Computed values

With PBEsol on r2SCAN+rVV10 geometries, we obtain for a free-standing (100) slab of cubic (Fm-3m) ZrO2 with 5 cation layers (bare, held to its symmetry) (remark: not checked against measurements) an E(parent bulk) − E(monoclinic P21/c bulk) of 143.3 meV per cation.

With LAK on r2SCAN geometries, we obtain for an O atom (bonded to 1 In and 2 Zn; 3.42 Å from the defect) at an O vacancy (charge 0; the missing O was bonded to 1 In, 1 Ga and 2 Zn; nearest metals Ga at 1.5 Å, Zn at 1.7 Å, In at 2.3 Å, Zn at 2.6 Å and Zn at 3.3 Å) in amorphous-phase InGaZnO4 (remark: such values missed their lab check; a learned potential made the glass) a nuclear quadrupole coupling constant C_Q of ¹⁷O of 5.45 MHz.

Calculations on Al(CH3)Cl2_ads → Al(CH3)Cl_ads + Cl_ads on aluminum-terminated RuAl(100) with optB88-vdW//rev-vdW-DF2 (remark: this method puts whole depositions too far uphill) yield a reaction energy with each species adsorbed separately of 0.45 eV.

With RPBE//rev-vdW-DF2, we obtain for cyclo-C(CHCH2)CCCHCH_ads at the Ru(10-15) surface (remark: the same calculation in rev-vdW-DF2 missed its lab check) a formation energy w.r.t. CH4(g) + H2(g) of 8.29 eV.

With PBE0-D3(BJ)//ωB97X-D3(BJ), we obtain for the gas-phase dissociative electron attachment e⁻ + AgCl(CNMe) → Ag(CNMe)⁻ (as loosely held pieces) + Cl (CNMe: methyl isocyanide) (remark: not checked against measurements) a thermochemical threshold Eth(0 K) of 3.24 eV.

Calculations on a free-standing (001) film of 8 cation layers cut from tetragonal (P42/nmc) HfO2 (indexed on a 3.6 × 3.6 × 5.2 Å cell, with 2 × (O replaced by 2 F) on each face per 25 Å² cell) with one-shot HSE06 on r2SCAN+rVV10 orbitals and geometries (remark: not checked against measurements; the film left that phase as it relaxed, and what it became depends on the search; the k-mesh can miss a band edge) yield an average ionization potential of the two surfaces of 9.36 eV, a mean electron affinity of the two faces of 3.04 eV and a calculated Eg (counting any surface states) of 6.33 eV.

With PW6B95-D3(BJ)//ωB97X-D3(BJ), we obtain for the gas-phase reaction Al(CH3)3 + B(OH)(OSiH3)2 → Al(OB(OSiH3)2)(CH3)2 + CH4 (second reactant: a molecular model of boron's hydroxyl; surface modeled: silica) (remark: not checked against measurements; the new group bends back onto the metal, which a surface may not allow) an enthalpy change of the reaction at 298 K of -166.7 kJ mol⁻¹.

Calculations on an O atom (bonded to 2 In and 1 Ga; 3.21 Å from the defect) at interstitial H (charge +1; as a hydroxyl; nearest metals In at 2.6 Å, In at 2.7 Å, In at 2.8 Å, Ga at 3.0 Å and In at 3.2 Å) in amorphous 10:1:1 indium-gallium-zinc oxide with HSE06 on r2SCAN geometries (remark: such values missed their lab check; a learned potential made the glass) yield a nuclear quadrupole coupling constant C_Q of ¹⁷O of 5.17 MHz.

Calculations on the reaction AlMe2(OiPr) → AlC4H10O* + CH3* (AlMe2(OiPr) = isopropoxodimethylaluminium) at a full inhibitor layer of acetic acid (bound by AcOH → C2H3O2* + ½ H2; 7.4 per nm²) on bare W(110) surface (1.48 nm² cell, gas at 10 Pa) with transition-state theory on r2SCAN+rVV10 (remark: not checked against measurements; from a constrained structure, not a true saddle; the final products' energy is unknown; with estimated vibrations) yield a log10 of the net turnover frequency in s⁻¹ at 150 °C, neglecting competing reactions of -75.5, a log10 of the net turnover frequency in s⁻¹ at 250 °C, neglecting competing reactions of -59.6 and a log10 of the net turnover frequency in s⁻¹ at 350 °C, neglecting competing reactions of -50.5.

Calculations on a single Cu adatom at a B-type step on Cu(111) with 50% In in the edge row, at every other site with transition-state theory on PBEsol with r2SCAN+rVV10's prefactor (remark: the same calculation in r2SCAN+rVV10 missed its lab check on barriers; the adatom is metastable, as it's lower once it enters or rearranges the surface; the added element's arrangement is assumed; the prefactor is assumed, and may be tenfold off; only a scale, as the barrier is under 3 kT) yield an exchange-mediated step-descent rate per path, 25 °C of 1.6e+11 s⁻¹, an exchange-mediated step-descent rate per path, 100 °C of 2.7e+11 s⁻¹, an exchange-mediated step-descent rate per path, 250 °C of 4.7e+11 s⁻¹ and an exchange-mediated step-descent rate per path, 400 °C of 6.5e+11 s⁻¹.

Calculations on the reaction N-BCl2* + NH3 → N-BCl(NH2)* + HCl (co-reactant's ligand exchange; following N-H* + BCl3 → N-BCl2* + HCl; the grafted B is bonded to one NH of the surface) on β-Si3N4(0001), surface coverage 6.0 NH2 nm⁻² and 6.0 NH nm⁻² (1.50 nm² cell) with ωB97M-V//r2SCAN+rVV10 with a CCSD(T) cluster correction (remark: not checked against measurements) yield an adsorption energy before reaction (negative if bound) of -0.88 eV, a reaction energy after desorption of the gaseous product, relative to the separated reactants of -0.09 eV, a pre-desorption reaction energy, from separated reactants to adsorbed products of -1.08 eV and an energy of desorption of the gaseous product of 0.99 eV.

With ωB97X-D3(BJ), we obtain for gaseous SiF3(OEt)⁺ (doublet, cation of: ethoxytrifluorosilane) an energy of zero-point vibrations of 2.070 eV.